Computed values

When a (001) film of Ba2CoN2 (about 13 Å thick (on the ordered crystal's own axes)) is calculated with r2SCAN, the magnetic moment is 0.59 μB/atom.
We ran r2SCAN on a (110)-oriented Tl2ReCl2Br4 surface (space group C2/m) (17.2 Å slab) (remark: not the ground state) and found that its magnetic moment is 0.33 μB/atom.
We ran HSE06 on the (0001) surface of CoCu (space group R-3m) (16.4 Å film) (remark: doubtful: the cells may be in different spin or electronic states, so their differences needn't come from the stated change) and found that its magnetic moment is 0.97 μB/atom.
We ran HSE06 on RbHoS2 (space group R-3m) (remark: not the ground state) and found that its magnetic moment is 1.00 μB/atom.
When a (111)-oriented fcc Co surface (18.0 Å slab) is calculated with LDA, the magnetic moment is 1.59 μB/atom.
We ran HSEsol on W4Mn3Cr5Ge2Si2 (space group Fmm2) and found that its magnetic moment is 0.93 μB/atom.
When a (10-11)-oriented V5Co8 surface (space group R-3m) (3.9 Å slab) is calculated with r2SCAN (remark: doubtful), the magnetic moment is 0.63 μB/atom.
We ran HSE06 on Co2PtNi2 (space group C2/m) and found that its magnetic moment is 1.20 μB/atom.